According to r2SCAN-D4//ωB97X-D3(BJ), the gas-phase abstraction Ru(chd)(CO)3 + Cl → Ru(cyclo[CH2CHCHCHCHCH])(CO)3 + HCl (chd: 1,3-cyclohexadiene) (remark: the same calculation in ωB97M-V missed its lab check on transition metals' reaction enthalpies) has an enthalpy change of the reaction at 298 K of -82.9 kJ/mol.
At the ωB97M(2)//PBE0-D3(BJ) level, the gas-phase reaction Ru(EtCp)Me(CO)2 + H2 → Ru(EtCp)H(CO)2 + CH4 (remark: not checked against measurements) shows a reaction enthalpy ΔHr at T = 298 K of -81.3 kJ/mol.
At the ωB97M-V//PBE0-D3(BJ) in PySCF level, the gas-phase reaction SbH2(NiPr2) → SbH2(NHiPr) + propene (remark: not checked against measurements) shows a reaction enthalpy ΔHr at T = 298 K of 62.7 kJ/mol.
At the ωB97M(2)//PBE0-D3(BJ) level, the gas-phase reaction TiCp2Cl2 + SiH4 → TiCp2HCl + SiH3Cl (remark: not checked against measurements) shows a reaction enthalpy ΔHr at T = 298 K of 38.9 kJ/mol.
According to r2SCAN-D4//ωB97X-D3(BJ), the gas-phase protolysis SiHCl3 + HCOOH → SiCl3OCHO + H2 has an enthalpy change of the reaction at 298 K of -77.2 kJ/mol.
At the PW6B95-D3(BJ)//ωB97X-D3(BJ) level, the gas-phase silylation Ta(CH3)3Cl2 + SiH4 → Ta(SiH3)(CH3)2Cl2 + CH4 (remark: not checked against measurements) shows an enthalpy change of the reaction at 298 K of -12.6 kJ/mol.
According to ωB97M(2)//PBE0-D3(BJ), the gas-phase reaction TiCl3(OEt) → TiHCl3 + MeCHO (remark: not checked against measurements) has a reaction enthalpy ΔHr at T = 298 K of 261.2 kJ/mol.
According to rev-vdW-DF2//PBE0-D3(BJ), the gas-phase reaction SiH3OCH(CH3)2 → CH3CHCH2 + SiH3OH (remark: not checked against measurements) has a reaction enthalpy ΔrH at T = 298 K of 61.4 kJ/mol.
At the r2SCAN-D4//ωB97X-D3(BJ) level, the gas-phase oxygen transfer MoO3 + CO → MoO2 + CO2 (remark: the same calculation in ωB97M-V missed its lab check on transition metals' reaction enthalpies) shows an enthalpy change of the reaction at 298 K of 20.3 kJ/mol.
At the ωB97M(2)//PBE0-D3(BJ) level, the gas-phase reaction Rh(allyl)(CO)2 + NH3 → Rh(NH2)(CO)2 + propene (remark: not checked against measurements) shows a reaction enthalpy ΔHr at T = 298 K of 123.3 kJ/mol.
At the PBE0-D3(BJ)//ωB97X-D3(BJ) level, the gas-phase abstraction Rh(acac)3 + OH → Rh(CH3C(O)CHC(CH2)O)(acac)2 + H2O (acac: acetylacetonate) (remark: the same calculation in ωB97M-V missed its lab check on transition metals' reaction enthalpies) shows an enthalpy change of the reaction at 298 K of -97.4 kJ/mol.
According to PBE0-D3(BJ)//ωB97X-D3(BJ), the homogeneous gas reaction in which MoF5 and BH3 swap ligands to yield MoHF4 and BH2F (remark: not checked against measurements) has an enthalpy change of the reaction at 298 K of -60.9 kJ/mol.
At the ωB97M-V//PBE0-D3(BJ) level, the gas-phase reaction Al(CH2CHCH2)(N(CH3)2)2 → Al(CH2CHCH)(N(CH3)2) + HN(CH3)2 (remark: not checked against measurements) shows a reaction enthalpy ΔrH at T = 298 K of 162.8 kJ/mol.
According to ωB97M-V//PBE0-D3(BJ), the gas-phase reaction Ta((CH3)3CN)(N(CH3)2)3 → Ta(N(CH3)2)3 + (CH3)3CN (remark: not checked against measurements; a species has a lower, rearranged form) has a reaction enthalpy ΔrH at T = 298 K of 586.7 kJ/mol.
At the ωB97M-V//ωB97X-D3(BJ) level, the gas-phase reaction CH3CH2SH + Si(O)(OSiH3)2 → Si(OH)(OSiH3)2(SCH2CH3) (second reactant: a molecular model of a silanone, which is an Si=O; surface modeled: silica) (remark: not checked against measurements) shows an enthalpy change of the reaction at 298 K of -245.2 kJ/mol, a Gibbs free energy of reaction at 100 °C and 1 bar of -176.6 kJ/mol, a Gibbs free energy of reaction at 200 °C and 1 bar of -157.8 kJ/mol, a Gibbs free energy of reaction at 300 °C and 1 bar of -139.1 kJ/mol and a Gibbs free energy of reaction at 400 °C and 1 bar of -120.5 kJ/mol.
At the r2SCAN-D4//PBE0-D3(BJ) level, the gas-phase reaction MoO(OtBu)4 → MoO(OH)(OtBu)3 + Me2C=CH2 (remark: not checked against measurements) shows a reaction enthalpy ΔHr at T = 298 K of 56.3 kJ/mol.